HSE06 ΔSCF on r2SCAN+rVV10 geometries gives a surface O atom (bonded to 2 Si, and to Hf of the adsorbate; 0.5 Å below the adsorbate-free surface's top heavy atom) beside intact adsorbed Hf(OMe)4 on amorphous SiO2 surface with F at an areal density of 4.1 atoms/nm² (θ = 0.69 nm⁻²) (remark: its lab check passed, but had no case like this; one small patch, and a learned potential made the glass; the surface is metastable, as it has a lower form; at best metastable, as a reacted form is lower) a core-level O 1s binding energy (from the vacuum level of the adsorbate-free surface, calibrated to one measured line) of 538.56 eV and a core-level O 1s binding-energy shift (relative to the substrate's own line) of -0.25 eV.

PBEsol ΔSCF on r2SCAN+rVV10 geometries gives an O atom (bonded to C; accepting an H bond from O) of intact adsorbed CO2 on hydroxylated m-HfO2(001) at a bridging OH coverage of 7.6 nm⁻² (θ = 0.95 nm⁻²) (remark: its lab check passed, but had no case like this; a bond of the surface opens) a core-level O 1s binding energy (from the vacuum level of the adsorbate-free surface, calibrated to one measured line) of 536.33 eV and a core-level O 1s binding-energy shift (relative to the substrate's own line) of 0.92 eV.